Relaxed structures from a DFT study of interstitial V at the Frank partial of interstitial type in Si (Fd-3m)

They can include metastable forms and reference structures, such as a clean host or a free molecule. Learned potentials proposed many of the starting structures, and made any amorphous part.

The defect in the dipole's cell (Si624V, charge -3, net moment 2 μB), relaxed in r2SCAN:
625
Lattice="20.0514 -20.3168 -0.0005 20.2121 20.3168 -0.0013 0 0 15.3992" pbc="T T T"
Si 25.349 -12.411 0.016
Si 18.629 -9.765 0.015
Si 14.113 -9.123 0
Si 20.878 -9.031 0.034
Si 14.134 -6.738 0.038
Si 25.587 6.778 0.031
Si 18.814 9.016 0.035
Si 21.066 9.761 0.013
Si 14.337 12.399 0.021
Si 25.364 -10.071 0.051
Si 27.651 -9.548 0.093
Si 27.647 -7.172 0.105
Si 20.898 -6.685 0.071
Si 29.923 -6.629 0.096
Si 23.173 -6.018 0.089
Si 16.366 -5.883 0.062
Si 29.944 -4.261 0.113
Si 23.208 -3.654 0.126
Si 16.384 -3.506 0.112
Si 25.481 -2.971 0.147
Si 11.806 -2.796 0.115
Si 18.659 -2.738 0.12
Si 21.053 2.736 0.118
Si 28.047 2.893 0.144
Si 23.335 3.505 0.113
Si 16.464 3.604 0.133
Si 23.357 5.889 0.062
Si 16.51 5.979 0.094
Si 9.78 6.551 0.126
Si 18.791 6.664 0.073
Si 12.048 7.13 0.113
Si 12.045 9.508 0.093
Si 14.328 10.053 0.055
Si 25.365 -0.583 0.233
Si 18.709 -0.367 0.181
Si 20.98 0.364 0.178
Si 14.177 2.895 0.162
Si 9.758 4.157 0.172
Si 14.181 0.479 0.275
Si 11.921 -0.289 0.421
Si 27.58 0.038 0.484
Si 8.294 -1.339 1.47
Si 31.248 1.409 1.505
Si 6.006 -1.14 1.598
Si 33.634 -1.094 1.702
Si 5.944 1.121 1.655
Si 33.55 1.173 1.688
Si 3.831 1.947 1.742
Si 37.785 1.981 1.746
Si 22.071 18.342 1.735
Si 19.721 -19.15 1.759
Si 17.541 -15.992 1.842
Si 6.401 -4.77 1.839
Si 8.518 -3.633 1.84
Si 35.762 -1.922 1.763
Si 31.181 3.747 1.818
Si 33.309 4.837 1.839
Si 22.135 15.999 1.835
Si 19.921 19.154 1.757
Si 24.109 -16.071 1.87
Si 19.738 -15.209 1.858
Si 26.438 -13.264 1.941
Si 13.078 -13.154 1.868
Si 19.737 -12.878 1.898
Si 15.259 -12.201 1.889
Si 21.974 -12.16 1.917
Si 15.262 -9.844 1.924
Si 10.807 -9.535 1.889
Si 17.491 -9.009 1.944
Si 10.868 -7.168 1.884
Si 33.316 -4.726 1.905
Si 35.608 -4.234 1.872
Si 6.356 4.729 1.897
Si 26.766 6.05 1.946
Si 28.864 7.258 1.881
Si 22.219 9.019 1.941
Si 28.899 9.62 1.884
Si 24.449 9.875 1.919
Si 17.712 12.152 1.918
Si 24.455 12.235 1.884
Si 19.95 12.878 1.895
Si 26.637 13.22 1.863
Si 13.248 13.259 1.946
Si 19.937 15.211 1.855
Si 28.74 -10.458 2.024
Si 21.994 -9.827 1.957
Si 24.271 -9.212 1.979
Si 31.003 -7.525 2.028
Si 24.29 -6.856 2.011
Si 17.511 -6.648 1.984
Si 26.571 -6.248 2.034
Si 12.978 -5.999 1.968
Si 19.772 -5.889 2.001
Si 12.976 -3.573 2.032
Si 19.807 -3.525 2.041
Si 15.232 -2.722 2.045
Si 24.504 2.711 2.032
Si 19.901 3.521 2.04
Si 26.744 3.624 2.013
Si 19.937 5.886 2
Si 13.117 6.199 2.042
Si 22.203 6.654 1.979
Si 15.398 6.823 2.016
Si 8.693 7.482 2.036
Si 15.419 9.187 1.982
Si 17.696 9.815 1.957
Si 10.96 10.42 2.022
Si 26.611 -3.852 2.064
Si 28.931 -3.362 2.085
Si 22.092 -2.81 2.056
Si 22.111 -0.43 2.113
Si 17.575 0.424 2.116
Si 17.611 2.799 2.06
Si 10.796 3.151 2.132
Si 13.077 3.796 2.078
Si 15.312 -0.331 2.173
Si 24.372 0.307 2.165
V 28.735 1.424 2.224
Si 28.73 -1.048 2.352
Si 10.877 0.717 2.423
Si 8.823 -0.069 3.332
Si 5.026 -1.932 3.545
Si 30.693 0.195 3.464
Si 32.382 -1.528 3.603
Si 2.869 -1.167 3.649
Si 7.145 1.591 3.574
Si 34.617 1.961 3.591
Si 20.741 -18.349 3.687
Si 36.808 -1.137 3.671
Si 2.828 1.147 3.666
Si 36.772 1.179 3.658
Si 18.898 18.355 3.684
Si 20.817 -16.006 3.778
Si 23.036 -15.274 3.798
Si 16.451 -15.217 3.775
Si 23.068 -12.961 3.84
Si 16.414 -12.893 3.813
Si 18.629 -12.1 3.828
Si 11.966 -10.164 3.819
Si 9.718 -6.526 3.802
Si 5.194 -4.221 3.755
Si 9.744 -4.143 3.789
Si 32.229 -3.851 3.823
Si 7.443 3.874 3.818
Si 34.491 4.257 3.76
Si 30.009 4.351 3.774
Si 30.045 6.691 3.808
Si 32.151 7.811 3.801
Si 25.608 9.16 3.846
Si 27.753 10.255 3.816
Si 21.067 12.104 3.823
Si 27.807 12.616 3.796
Si 23.283 12.91 3.805
Si 16.617 12.96 3.838
Si 23.236 15.234 3.765
Si 16.636 15.277 3.796
Si 18.855 16.009 3.775
Si 25.35 -12.409 3.867
Si 25.366 -10.069 3.903
Si 18.633 -9.76 3.867
Si 27.653 -9.544 3.947
Si 14.116 -9.118 3.855
Si 20.882 -9.025 3.885
Si 14.135 -6.735 3.892
Si 20.908 -6.677 3.923
Si 23.184 -6.005 3.939
Si 16.367 -5.881 3.914
Si 28.007 3.034 3.934
Si 23.342 3.505 3.946
Si 23.36 5.888 3.903
Si 16.51 5.979 3.944
Si 18.792 6.664 3.921
Si 25.594 6.763 3.875
Si 18.815 9.016 3.884
Si 12.045 9.508 3.946
Si 21.067 9.761 3.862
Si 14.328 10.052 3.905
Si 14.337 12.398 3.869
Si 27.65 -7.167 3.959
Si 29.925 -6.617 3.981
Si 29.937 -4.244 4.031
Si 23.23 -3.637 3.973
Si 16.386 -3.505 3.964
Si 25.512 -2.941 3.998
Si 11.806 -2.797 3.968
Si 18.661 -2.737 3.971
Si 18.712 -0.367 4.035
Si 20.983 0.364 4.03
Si 21.058 2.736 3.966
Si 14.177 2.895 4.012
Si 16.465 3.604 3.983
Si 9.758 4.157 4.023
Si 9.78 6.551 3.977
Si 12.047 7.13 3.963
Si 25.521 -0.545 4.093
Si 14.181 0.479 4.126
Si 27.82 0.011 4.191
Si 11.921 -0.289 4.273
Si 8.292 -1.339 5.321
Si 6.004 -1.139 5.447
Si 31.417 1.426 5.386
Si 33.668 -1.096 5.505
Si 5.942 1.121 5.505
Si 33.685 1.17 5.516
Si 19.723 -19.149 5.608
Si 35.786 -1.935 5.586
Si 3.83 1.947 5.592
Si 37.788 1.983 5.594
Si 22.07 18.343 5.583
Si 19.919 19.154 5.603
Si 24.11 -16.071 5.719
Si 17.545 -15.989 5.693
Si 19.742 -15.206 5.708
Si 13.073 -13.168 5.727
Si 19.742 -12.874 5.749
Si 15.256 -12.207 5.745
Si 10.801 -9.542 5.745
Si 10.867 -7.174 5.74
Si 6.401 -4.769 5.69
Si 33.321 -4.723 5.746
Si 35.616 -4.242 5.72
Si 8.517 -3.631 5.692
Si 31.176 3.719 5.687
Si 6.356 4.729 5.747
Si 33.296 4.822 5.695
Si 28.839 7.241 5.738
Si 28.896 9.607 5.747
Si 24.455 12.233 5.733
Si 19.95 12.877 5.744
Si 26.635 13.221 5.716
Si 19.938 15.21 5.703
Si 22.135 15.999 5.684
Si 26.439 -13.264 5.791
Si 21.979 -12.154 5.768
Si 15.26 -9.848 5.779
Si 22.001 -9.819 5.807
Si 24.279 -9.199 5.83
Si 17.491 -9.009 5.797
Si 17.513 -6.647 5.835
Si 12.976 -6.001 5.822
Si 19.938 5.886 5.847
Si 26.744 6.026 5.809
Si 22.205 6.651 5.825
Si 22.219 9.017 5.789
Si 15.42 9.187 5.831
Si 17.697 9.815 5.806
Si 24.449 9.872 5.768
Si 17.712 12.153 5.765
Si 13.249 13.261 5.791
Si 28.742 -10.458 5.875
Si 31.006 -7.531 5.89
Si 24.303 -6.838 5.862
Si 26.586 -6.225 5.886
Si 19.776 -5.885 5.851
Si 26.622 -3.82 5.917
Si 12.976 -3.574 5.884
Si 19.814 -3.521 5.891
Si 22.102 -2.804 5.901
Si 15.232 -2.723 5.896
Si 24.502 2.715 5.871
Si 17.613 2.799 5.909
Si 19.904 3.522 5.887
Si 26.76 3.588 5.869
Si 13.077 3.796 5.928
Si 13.117 6.199 5.892
Si 15.399 6.823 5.866
Si 8.694 7.482 5.887
Si 10.962 10.415 5.88
Si 28.905 -3.2 5.978
Si 22.138 -0.426 5.953
Si 15.311 -0.332 6.024
Si 24.412 0.318 5.988
Si 17.575 0.424 5.967
Si 10.796 3.151 5.982
Si 28.84 -0.782 6.235
Si 10.875 0.717 6.273
Si 8.819 -0.068 7.183
Si 30.845 0.101 7.202
Si 5.024 -1.931 7.395
Si 7.141 1.591 7.426
Si 20.739 -18.349 7.539
Si 32.513 -1.569 7.452
Si 2.866 -1.166 7.499
Si 36.805 -1.141 7.514
Si 2.826 1.148 7.518
Si 36.802 1.176 7.523
Si 34.657 1.958 7.453
Si 18.896 18.353 7.53
Si 20.82 -16.006 7.628
Si 23.039 -15.272 7.647
Si 16.452 -15.216 7.624
Si 5.192 -4.219 7.604
Si 9.744 -4.142 7.641
Si 29.953 4.194 7.639
Si 34.494 4.252 7.611
Si 27.805 12.616 7.647
Si 23.236 15.233 7.614
Si 16.641 15.273 7.647
Si 18.859 16.008 7.625
Si 23.072 -12.959 7.69
Si 16.419 -12.892 7.665
Si 25.353 -12.405 7.717
Si 18.634 -12.096 7.679
Si 11.945 -10.207 7.671
Si 18.639 -9.754 7.717
Si 14.1 -9.139 7.705
Si 20.89 -9.015 7.735
Si 14.129 -6.748 7.742
Si 9.715 -6.524 7.654
Si 32.24 -3.866 7.671
Si 7.442 3.874 7.668
Si 29.978 6.579 7.657
Si 25.583 6.768 7.731
Si 32.103 7.749 7.651
Si 18.816 9.016 7.733
Si 25.604 9.162 7.699
Si 21.068 9.759 7.712
Si 27.747 10.257 7.67
Si 21.067 12.102 7.672
Si 14.338 12.399 7.716
Si 23.283 12.908 7.655
Si 16.618 12.957 7.688
Si 25.37 -10.063 7.753
Si 27.657 -9.537 7.795
Si 27.655 -7.157 7.809
Si 20.918 -6.664 7.772
Si 29.923 -6.586 7.825
Si 23.199 -5.983 7.79
Si 16.363 -5.886 7.763
Si 23.244 -3.607 7.826
Si 16.385 -3.508 7.813
Si 11.804 -2.795 7.817
Si 18.662 -2.738 7.819
Si 21.061 2.738 7.813
Si 27.913 2.799 7.811
Si 23.344 3.506 7.796
Si 16.466 3.604 7.832
Si 23.353 5.889 7.754
Si 16.511 5.978 7.792
Si 9.78 6.55 7.826
Si 18.793 6.663 7.77
Si 12.049 7.127 7.815
Si 12.047 9.504 7.799
Si 14.328 10.053 7.753
Si 29.934 -4.195 7.869
Si 25.532 -2.905 7.85
Si 18.719 -0.367 7.88
Si 20.997 0.365 7.871
Si 14.178 2.895 7.861
Si 9.758 4.156 7.873
Si 25.53 -0.484 7.953
Si 14.178 0.479 7.974
Si 11.919 -0.29 8.121
Si 27.799 0.267 8.085
Si 8.289 -1.337 9.171
Si 31.365 1.359 9.2
Si 6.001 -1.139 9.298
Si 33.652 1.159 9.341
Si 33.714 -1.105 9.383
Si 5.937 1.122 9.357
Si 3.824 1.947 9.446
Si 22.066 18.343 9.433
Si 19.731 -19.151 9.467
Si 17.548 -15.991 9.541
Si 6.399 -4.765 9.539
Si 8.515 -3.629 9.541
Si 35.822 -1.941 9.452
Si 37.8 1.981 9.46
Si 31.174 3.663 9.54
Si 33.288 4.802 9.544
Si 22.136 16 9.533
Si 19.915 19.153 9.454
Si 24.11 -16.071 9.569
Si 19.744 -15.206 9.557
Si 26.439 -13.264 9.64
Si 13.059 -13.187 9.571
Si 19.746 -12.873 9.598
Si 15.245 -12.215 9.59
Si 21.982 -12.151 9.617
Si 15.256 -9.856 9.625
Si 10.795 -9.549 9.592
Si 17.488 -9.012 9.644
Si 10.868 -7.18 9.586
Si 33.324 -4.73 9.597
Si 35.62 -4.245 9.57
Si 6.357 4.729 9.596
Si 28.825 7.223 9.589
Si 22.218 9.016 9.641
Si 28.894 9.593 9.59
Si 24.447 9.872 9.621
Si 17.714 12.151 9.616
Si 24.453 12.234 9.584
Si 19.951 12.876 9.594
Si 26.632 13.226 9.564
Si 13.252 13.257 9.642
Si 19.94 15.21 9.553
Si 28.742 -10.456 9.723
Si 22.004 -9.816 9.656
Si 24.281 -9.194 9.679
Si 31.005 -7.518 9.732
Si 24.305 -6.832 9.712
Si 17.511 -6.65 9.683
Si 26.587 -6.217 9.736
Si 12.973 -6.003 9.669
Si 19.774 -5.885 9.7
Si 12.976 -3.576 9.731
Si 19.811 -3.522 9.739
Si 15.23 -2.723 9.744
Si 24.483 2.723 9.739
Si 19.908 3.521 9.739
Si 26.737 3.581 9.73
Si 19.937 5.885 9.698
Si 26.731 6.019 9.663
Si 13.12 6.194 9.74
Si 22.203 6.65 9.679
Si 15.4 6.822 9.714
Si 8.694 7.483 9.736
Si 15.421 9.186 9.679
Si 17.698 9.814 9.655
Si 10.961 10.423 9.723
Si 26.623 -3.81 9.769
Si 28.902 -3.169 9.824
Si 22.099 -2.8 9.754
Si 22.128 -0.424 9.807
Si 17.572 0.424 9.809
Si 17.615 2.799 9.759
Si 10.796 3.15 9.832
Si 13.078 3.792 9.777
Si 15.31 -0.332 9.868
Si 24.396 0.328 9.853
Si 28.803 -0.728 10.122
Si 10.877 0.717 10.123
Si 8.822 -0.067 11.031
Si 30.831 0.09 11.066
Si 5.02 -1.929 11.246
Si 32.507 -1.576 11.301
Si 7.144 1.591 11.273
Si 34.614 1.946 11.297
Si 20.736 -18.35 11.401
Si 2.86 -1.167 11.351
Si 36.818 -1.141 11.381
Si 2.823 1.147 11.374
Si 36.772 1.175 11.369
Si 18.905 18.353 11.39
Si 20.819 -16.007 11.477
Si 23.038 -15.273 11.496
Si 16.452 -15.221 11.47
Si 23.071 -12.96 11.539
Si 16.416 -12.896 11.508
Si 18.631 -12.098 11.524
Si 11.944 -10.209 11.515
Si 9.714 -6.524 11.497
Si 5.191 -4.218 11.455
Si 9.745 -4.143 11.486
Si 32.24 -3.871 11.52
Si 7.443 3.874 11.517
Si 29.951 4.178 11.486
Si 34.494 4.244 11.459
Si 29.978 6.568 11.5
Si 32.1 7.746 11.496
Si 25.605 9.156 11.548
Si 27.745 10.258 11.509
Si 21.066 12.104 11.524
Si 27.806 12.617 11.49
Si 23.281 12.912 11.504
Si 16.621 12.955 11.539
Si 23.235 15.235 11.465
Si 16.643 15.271 11.497
Si 18.86 16.008 11.475
Si 25.353 -12.406 11.565
Si 25.369 -10.065 11.601
Si 18.637 -9.757 11.564
Si 27.656 -9.539 11.643
Si 14.098 -9.14 11.551
Si 20.887 -9.017 11.583
Si 14.128 -6.75 11.588
Si 20.914 -6.667 11.621
Si 23.194 -5.986 11.639
Si 16.361 -5.888 11.611
Si 23.351 5.888 11.612
Si 16.511 5.979 11.643
Si 18.793 6.664 11.622
Si 25.582 6.76 11.59
Si 18.815 9.016 11.584
Si 12.048 9.501 11.64
Si 21.066 9.76 11.563
Si 14.33 10.05 11.603
Si 14.341 12.395 11.567
Si 27.653 -7.159 11.656
Si 29.919 -6.581 11.665
Si 29.93 -4.187 11.712
Si 23.238 -3.611 11.677
Si 16.382 -3.51 11.66
Si 25.524 -2.908 11.703
Si 11.805 -2.795 11.665
Si 18.656 -2.739 11.667
Si 18.703 -0.368 11.724
Si 20.971 0.365 11.717
Si 21.057 2.737 11.672
Si 27.9 2.802 11.676
Si 14.178 2.895 11.71
Si 23.343 3.507 11.669
Si 16.466 3.604 11.681
Si 9.758 4.155 11.722
Si 9.78 6.549 11.675
Si 12.049 7.125 11.66
Si 25.505 -0.488 11.813
Si 14.182 0.48 11.823
Si 11.923 -0.289 11.97
Si 27.762 0.277 11.986
Si 8.292 -1.338 13.018
Si 6.003 -1.139 13.147
Si 31.33 1.364 13.073
Si 33.691 -1.106 13.243
Si 5.945 1.121 13.206
Si 33.62 1.157 13.202
Si 19.704 -19.15 13.32
Si 35.805 -1.939 13.305
Si 3.834 1.947 13.294
Si 37.762 1.978 13.314
Si 22.065 18.344 13.29
Si 19.913 19.154 13.315
Si 24.109 -16.071 13.419
Si 17.544 -15.993 13.39
Si 19.741 -15.209 13.405
Si 13.067 -13.179 13.413
Si 19.739 -12.877 13.446
Si 15.25 -12.214 13.434
Si 10.798 -9.542 13.435
Si 10.868 -7.175 13.429
Si 6.401 -4.767 13.387
Si 33.328 -4.735 13.445
Si 35.621 -4.245 13.418
Si 8.518 -3.631 13.388
Si 31.178 3.684 13.392
Si 6.356 4.729 13.446
Si 33.295 4.808 13.388
Si 28.83 7.239 13.428
Si 28.895 9.606 13.427
Si 24.453 12.237 13.431
Si 19.95 12.877 13.446
Si 26.634 13.223 13.41
Si 19.937 15.211 13.406
Si 22.133 16 13.385
Si 26.439 -13.265 13.49
Si 21.977 -12.156 13.466
Si 15.257 -9.854 13.471
Si 21.999 -9.822 13.505
Si 24.277 -9.203 13.527
Si 17.487 -9.014 13.492
Si 17.508 -6.652 13.531
Si 12.975 -6.001 13.516
Si 19.769 -5.89 13.548
Si 26.742 6.013 13.52
Si 22.203 6.652 13.533
Si 22.217 9.018 13.491
Si 15.42 9.187 13.531
Si 17.697 9.815 13.507
Si 24.445 9.877 13.466
Si 17.712 12.153 13.469
Si 13.253 13.253 13.49
Si 28.741 -10.46 13.571
Si 31.008 -7.537 13.563
Si 24.297 -6.842 13.56
Si 26.581 -6.23 13.583
Si 26.616 -3.828 13.616
Si 12.977 -3.574 13.579
Si 19.804 -3.527 13.587
Si 22.088 -2.809 13.604
Si 15.231 -2.723 13.593
Si 22.091 -0.43 13.645
Si 24.5 2.713 13.606
Si 17.61 2.798 13.609
Si 19.9 3.521 13.59
Si 26.772 3.572 13.622
Si 13.078 3.795 13.626
Si 19.937 5.885 13.551
Si 13.118 6.198 13.59
Si 15.399 6.823 13.565
Si 8.693 7.481 13.584
Si 10.962 10.411 13.563
Si 28.897 -3.183 13.664
Si 15.311 -0.332 13.72
Si 24.34 0.316 13.692
Si 17.574 0.423 13.663
Si 10.796 3.151 13.681
Si 28.749 -0.754 14.019
Si 10.878 0.717 13.972
Si 8.824 -0.07 14.881
Si 30.783 0.082 14.935
Si 5.027 -1.932 15.095
Si 7.148 1.591 15.125
Si 20.74 -18.35 15.238
Si 32.468 -1.578 15.153
Si 2.87 -1.166 15.2
Si 36.792 -1.14 15.239
Si 2.828 1.147 15.217
Si 36.733 1.176 15.231
Si 34.563 1.947 15.171
Si 18.887 18.357 15.245
Si 20.816 -16.007 15.327
Si 23.036 -15.275 15.347
Si 16.451 -15.223 15.318
Si 7.595 -7.699 15.34
Si 9.718 -6.524 15.345
Si 5.194 -4.221 15.304
Si 9.744 -4.141 15.336
Si 34.491 4.249 15.308
Si 29.986 4.326 15.316
Si 30.031 6.669 15.335
Si 32.141 7.798 15.34
Si 23.236 15.233 15.315
Si 18.854 16.01 15.327
Si 23.067 -12.962 15.388
Si 16.411 -12.898 15.358
Si 18.626 -12.105 15.374
Si 11.962 -10.173 15.361
Si 32.243 -3.882 15.365
Si 7.443 3.874 15.367
Si 25.604 9.17 15.393
Si 27.75 10.259 15.356
Si 21.067 12.104 15.373
Si 23.283 12.91 15.354
Si 16.617 12.96 15.391
Si 16.636 15.277 15.352
